Calculated properties

Compound, Symmetry, Case, Theory, Remark, Result
"indium zinc oxide (amorphous, 2 In per 1 Zn)", -, "O atom (bonded to 3 In and 1 Zn; 3.99 Å from the defect) at interstitial H (charge -1; as a hydroxyl; nearest metals Zn at 2.4 Å, In at 2.8 Å, In at 2.9 Å, In at 3.0 Å and In at 3.1 Å)", r2SCAN, "such values missed their lab check; a learned potential made the glass; metals trap two of the electrons, and in HSE06 such forms are almost never as stable as charge +1", quadrupole coupling C_Q of ¹⁷O 2.15 MHz; field-gradient asymmetry η 0.12
β-Si3N4(0001) functionalized with NH2 at 6.0/nm² and NH at 6.0/nm², -, "band of the N-H stretch of hydrogen-bonded NH2 bonded to Hf and Si (the lower in wavenumber of 2 such; one mode per cell) at the reacting site before the step N-HfCl2(NH2)* + NH3 → N-HfCl(NH2)2* + HCl (earlier: HfCl4 binds at N-H and loses Cl as HCl, then NH3 replaces the grafted group's Cl with NH2, releasing HCl), in-plane cell area of 1.5 nm²", rev-vdW-DF2, not checked against measurements, "infrared intensity (per cell, field normal to the surface) 13 km/mol"
"thermal ALD of Ni2Al3 on its own Al-terminated (10-11) surface, Ni(CH2CHCH2)Cp then Al(CH3)3 then H2", -, "doses: 10 Pa for 2 s then 100 Pa for 10 s then 100 Pa for 10 s, with 5 s purges", a mean-field microkinetic model on RPBE//rev-vdW-DF2 (worse than guessing on published processes), "this model missed its lab check; growth from the precursor alone may be false; the model has no sink for the precursor's carbon, so any that stays limits growth; no growth of Ni2Al3, with solid C favoured; that may be false, as this functional puts deposition too far uphill; the co-reactant alone keeps depositing its own metal; not yet steady", net Al growth per cycle (300 °C) 0.0073 atoms/nm²; net Ni growth per cycle (300 °C) 0.00 atoms/nm²
"gallium zinc oxide (amorphous, 5 Ga per 1 Zn)", -, "O atom (bonded to 2 Ga and 1 Zn; 2.86 Å from the defect) at an O vacancy with two H 2.7 and 4.2 Å away (charge +2; as one H on metal and a hydroxyl; the missing O was bonded to 3 Ga; the metals nearest to the vacant site are Ga at 2.0 Å, Ga at 2.1 Å, Ga at 2.4 Å, Ga at 2.8 Å and Ga at 3.4 Å)", r2SCAN, "not checked against measurements; a learned potential made the glass; without the cell's charged background, about 0.2 eV higher per unit of positive charge; with the core hole its sign may differ", initial-state O 1s binding-energy shift (relative to its element's mean in the defect-free film) 0.51 eV; initial-state O 1s binding-energy shift (relative to the same atom without the defect) -0.03 eV
gas-phase abstraction Ru(MeCp)2 + Cl → Ru(cyclo[C(CH2)CHCHCHCH])(MeCp) + HCl, -, -, ωB97M-V//ωB97X-D3(BJ), this method missed its lab check on transition metals' reaction enthalpies, reaction enthalpy at 298 K -41.0 kJ/mol; Gibbs energy of reaction at 100 °C and 1 bar -52.3 kJ/mol; Gibbs energy of reaction at 200 °C and 1 bar -55.5 kJ/mol; Gibbs energy of reaction at 300 °C and 1 bar -58.8 kJ/mol; Gibbs energy of reaction at 400 °C and 1 bar -62.1 kJ/mol
tetragonal SrTiO3, I4/mcm, "Tc atom occupying a Ti lattice site (Tc_{Ti}), charge +1, spin 1, about C1 symmetry, nucleus: O with 1 Tc at 1.94 Å, 1 Ti at 2.02 Å and 2 Sr at 2.69 to 2.74 Å, 1.94 Å from the atom with the most spin", PBEsol on HSE06 geometries, some of the distortion may be the host's own, isotropic ¹⁷O hyperfine coupling a 0.54 MHz; axial ¹⁷O hyperfine coupling b (A∥ = a + 2b) -5.06 MHz; quadrupole coupling eQVzz/h of ¹⁷O -1.78 MHz; net spin on the atom (in its Voronoi cell) 0.062 electrons
monoclinic ZrO2, P21/c, "N on O's site next to N on O's site, charge +2, spin 1, on the O site with 3 Zr at a mean 2.09 Å and the O site with 3 Zr at a mean 2.09 Å, about C1 symmetry, nucleus: O with 3 Zr at 2.04 to 2.14 Å, 3.29 Å from the atom with the most spin", r²SCAN on HSE06 geometries, the ground state is unsure, quadrupole coupling eQVzz/h of ¹⁷O -0.53 MHz; net spin on the atom (in its Voronoi cell) 0.024 electrons
CoF2(110), -, "reaction Co* + 2 F* + 2 CH4(g) → Co vacancy + Co(CH3)2(g) + 2 HF(g) at a top Co atom (originally bonded to 5 F), 1.25 nm² cell", HSE06-D3(BJ)//r²SCAN+rVV10, r2SCAN+rVV10 missed its lab check on which materials etch, overall reaction energy per atom removed 7.07 eV